DFT results

Q: What does GFN1-xTB (tight binding) give for Al1 As3 In3 N1 in P3m1 ((0001) plane strained biaxially by +2.4%, remaining dimensions unchanged)?
A: The elastic strain energy is 10.12 meV atom⁻¹ and the average in-plane stress (tensile positive) is 2.850 GPa.

Task: estimate the DFT-LDA result for cubic perovskite barium titanate (ε_biax = -1.6% in the (001) plane).
Answer: me* 0.56 mₑ
In the lab, unstrained BaTiO3 (phase not stated) shows an electron mass of 10 m_e (smallest effective mass, slightly oxygen-deficient).

Q: What does SevenNet-0+D3(BJ) (machine-learned potential) give for stannite-type copper zinc germanium selenide (ε_biax = +1% in the (100) plane)?
A: The elastic strain energy is 0.621 meV atom⁻¹ and the average in-plane stress (tensile positive) is 0.461 GPa.

Q: What does PET-OMat-S (machine-learned potential) give for Co6 Pd1 Rh1 in P-6m2?
A: The elastic stiffness c44 is 76.93 GPa, the Poisson's ratio from the Hill-averaged bulk and shear moduli is 0.268, the longitudinal acoustic velocity (polycrystalline average) is 5.057 km/s, the polycrystalline transverse sound velocity is 2.846 km/s and the Debye temperature (elastic) is 412.6 K.

Task: estimate the DFT (PBEsol) result for Co1 Ni2 Ta1 in P4/mmm (remark: without LO-TO splitting).
Answer: maximum zone-center phonon frequency (no LO-TO splitting) 265 1/cm

Task: estimate the DFT (PBEsol) result for ordered LiIn0.5Ga0.5S0.5Se1.5 in P1.
Answer: formation enthalpy -0.89 eV per atom

Task: estimate the r2SCAN-L result for Ag2 Li2 S4 Ti1 in I-42m.
Answer: energy at which optical absorption first reaches 10 per micrometre 2.379 eV, optical reflectivity at a wavelength of 589 nm 26.59 %, index of refraction at 589 nm 3.128, optical extinction coefficient at a wavelength of 589 nm 0.034, index of refraction at 193 nm 1.813 and optical extinction coefficient at a wavelength of 193 nm 0.919

Task: estimate the OFR2 result for ZrCu2Sn in P63/mmc.
Answer: average volume per atom 16.6 Å³/atom

Q: What does HSE06 hybrid DFT give for In1 P1 Se1 Zn1 in R3m?
A: The average volume per atom is 24.6 Å³/atom.

Q: What does MS1 give for C6H12N3OP in R3m?
A: The me* is 1.09 mₑ.

Task: estimate the r2SCAN meta-GGA result for Au2 In1 Ti3 in P4/mmm (remark: doubtful).
Answer: maximum spin magnetic moment on a single atom 0.749 Bohr magnetons

Q: What does DFT (PBEsol) give for Ag2 As2 Ba1 in I4/mmm?
A: The optical reflectivity at a wavelength of 589 nm is 38.91 %, the index of refraction at 589 nm is 2.739, the optical extinction coefficient at a wavelength of 589 nm is 1.988, the index of refraction at 193 nm is 1.379 and the optical extinction coefficient at a wavelength of 193 nm is 1.855.